monoclinic ZrO2 (P21/c), vacancy of O next to interstitial H, charge -2, spin 1/2, on the O site with 4 Zr at a mean 2.21 Å, about C1 symmetry, nucleus: Zr with 1 H at 1.98 Å and 6 O at 2.12 to 2.31 Å, 3.28 Å from the atom with the most spin
functional: DD-PBE0 on HSE06 geometries
remark: hardly checked against measurements for such a metal; the orbital term is left out, and may be large; the isotropic part lacks core polarization
⁹¹Zr dipolar hyperfine term T (A∥ = a_iso + 2T): -5.52 MHz

amorphous SiO2 with 4.1 OH per nm², adsorbed product of the step O-H* + O-Hf(MeCp)2(OMe)* → (O)2Hf(MeCp)2* + MeOH (earlier: Hf(MeCp)2Me(OMe) binds at O-H and loses Me as CH4), coverage 0.69 per nm²
functional: r2SCAN on r2SCAN+rVV10 geometries
remark: one small patch, and a learned potential made the glass; the surface is metastable, as it has a lower form; the product may have lower forms
change in vacuum level on adsorption (after minus before): -0.78 eV

the reaction Co(EtCp)2(g) + SiHCl3(g) → CoSi(s) + 2 cyclo[C(CHCH3)CHCHCHCH](g) + 3 HCl(g)
functional: RPBE//rev-vdW-DF2
remark: this method missed its lab check, putting depositions too far uphill
ΔEel for the reaction: 2.54 eV
Gibbs free energy change at 200 °C for gaseous reactants and products each at 1 bar: 0.13 eV
Gibbs free energy change at 300 °C for gaseous reactants and products each at 1 bar: -0.31 eV
Gibbs free energy change at 400 °C for gaseous reactants and products each at 1 bar: -0.75 eV

molybdenum (110) surface with an ordered (2×1) oxygen adlayer in three-fold hollows at half-monolayer coverage, reaction SiMe3(NMe2) → SiMe3* + NMe2* (SiMe3(NMe2) = (dimethylamino)trimethylsilane), 1.12 nm² cell
functional: rev-vdW-DF2//r2SCAN+rVV10
remark: r2SCAN+rVV10 missed its lab check on barriers
reaction barrier from the adsorbed state: 0.57 eV
ΔETS (vs. separated reactants): -0.16 eV